DFT results

Ti$_{6}$Rh$_{5}$Cu (Immm) by r²SCAN -> net magnetic moment μ 0.00 μ_B/atom
MoFeAl$_{2}$ (P4/mmm) by r²SCAN -> net magnetic moment μ 0.00 μ_B/atom
K$_{4}$LiPu$_{3}$O$_{8}$ (R$\bar{3}$m) by r²SCAN -> net magnetic moment μ 0.81 μ_B/atom
Fr$_{2}$AuO$_{2}$ (I4/mmm) by r2SCAN+rVV10 -> net magnetic moment μ 0.20 μ_B/atom
BiO2 (R3m) by r²SCAN -> net magnetic moment μ 0.17 μ_B/atom
Cs$_{3}$Co$_{2}$Br$_{8}$ (R$\bar{3}$m) by r2SCAN+U+rVV10 -> net magnetic moment μ 0.38 μ_B/atom
Ce$_{3}$MgAlS$_{7}$ (P6$_{3}$) by r²SCAN -> net magnetic moment μ 0.25 μ_B/atom
ZrCoPtZn (F-43m) by r²SCAN -> net magnetic moment μ 0.00 μ_B/atom